DFT results

VPd (P4/mmm, #123) / WC / basal-plane resistivity scaling figure of merit (ρ0λ): 7.000 10⁻¹⁶ Ω m² / ρ0 × λ (∥ c): 7.716 10⁻¹⁶ Ω m²
Ti3Pt3Ge2Pb (I-4m2, #119) / TASK / calculated Eg: 1.1 eV
Pb5Se4Te (R-3m, #166), +1% biaxial strain in the (0001) plane / GFN1-xTB (tight binding) / softest optical mode frequency at q = 0 (negative if unstable): -65.66 cm-1
YPdAu4 (F-43m, #216) / PET-MAD-S 1.6 (machine-learned potential) / bulk modulus: 132 GPa
Mg2CdZnTe4 (P-4m2, #115) / PBEsol / atomic volume: 32 Å3/atom
B2 ScAl / r2SCAN / atomic volume: 19 Å3/atom
Ca2PoTe (P4/mmm) / PET-MAD-S 1.6 (machine-learned potential) / atomic volume: 34 Å3/atom
TiSeTe (P63mc, #186) / r2SCAN+rVV10 / ΔHf: -1.1 eV per atom